DFT results

[r2SCAN shifted to the HSE06 gap+SOC] RbAuBr2 [R-3m]: no(589 nm) = 1.56, refractive index n in the crystallographic c direction at λ = 589 nm = 1.79
[r2SCAN shifted to the HSE06 gap] tetragonal Li2BaZrS4 [I-42m, no. 121]: no(589 nm) = 2.29, refractive index n in the crystallographic c direction at λ = 589 nm = 2.31
[r2SCAN+rVV10 shifted to the HSE06 gap] AgGa(IO3)4 [P-1]: n (λ = 589 nm, E at 53° to a) = 2.06, real part of the refractive index at 589 nm with the electric field 38° off the b axis = 2.14, n at 589 nm along the indicatrix axis 15° from the crystallographic c axis = 2.22
[r2SCAN+rVV10 shifted to the HSE06 gap] trigonal Bi2Te3 [P-3m1, no. 164]: no(589 nm) = 7.12, refractive index n in the crystallographic c direction at λ = 589 nm = 7.59; vs experiment: Bi2Te3 (R-3m): refractive index 9 (at 15000 nm); Bi2Te3 (phase not stated): refractive index 9.2 (single crystal, in the basal plane, over 8-14 um wavelength)